We ran r2SCAN+rVV10 on Cd(O2)Cl2 [C2/m, no. 12] and found that its Cd 4d PDOS per atom integrated over occupied states is 10, its Cd 4d-band center vs. VBM (occupied states) is -7.24 eV, its Cl 3p PDOS per atom integrated over occupied states is 5.6, its Cl 3p-band center vs. VBM (occupied states) is -2.21 eV, its O 2p PDOS per atom integrated over occupied states is 3.7 and its O 2p-band center vs. VBM (occupied states) is -4.55 eV.